Computed values

r²SCAN-D4//ωB97X-D3(BJ) predicts that the reaction of Ti(NH2)I3 with NH3 to form Ti(NH2)2I2 and HI in the gas phase (remark: the same calculation in ωB97M-V missed its lab check on transition metals' reaction enthalpies) has a 298 K reaction enthalpy of 59.3 kJ/mol.
PBE0-D3(BJ)//ωB97X-D3(BJ) predicts that the gas-phase protolysis Ti(CH3O)2F2 + CH3OH → Ti(CH3O)3F + HF (remark: the same calculation in ωB97M-V missed its lab check on transition metals' reaction enthalpies) has a 298 K reaction enthalpy of 37.0 kJ/mol.